Calculated properties

Calculations on Ni(VO)2(PO4)2 in P21/c, #14 with r²SCAN+U shifted to the HSE06 gap yield a threshold energy for direct absorption of 1 per micrometer of 3.36 eV, a calculated E_onset − Eg of 0.04 eV, a threshold energy for direct absorption of 10 per micrometer of 4.74 eV, a direct absorption coefficient at 589 nm of 0.00 per μm and an ideal solar cell efficiency for a 0.5 μm thick absorber with direct absorption only of 1.5 %. Calculations on β-gallia in C2/m, #12 with r²SCAN shifted to the HSE06 gap yield a threshold energy for direct absorption of 1 per micrometer of 4.28 eV, a calculated E_onset − Eg of 0.09 eV, a threshold energy for direct absorption of 10 per micrometer of 5.39 eV, a direct absorption coefficient at 589 nm of 0.00 per μm and an ideal solar cell efficiency for a 0.5 μm thick absorber with direct absorption only of 0.0 %.